At the PBEsol ΔSCF on r2SCAN+rVV10 geometries level, a C atom (in a molecule with no bond to the surface; bonded to 3 F and C) of intact adsorbed CF3COOH on amorphous SiO2 with 4.1 OH per nm² (coverage 0.69 per nm²) (remark: its lab check passed, but had no case like this; one small patch, and a learned potential made the glass; the surface is metastable, as it has a lower form) shows a C 1s binding energy (referenced to the vacuum level of the adsorbate-free surface, calibrated to one measured line) of 297.99 eV.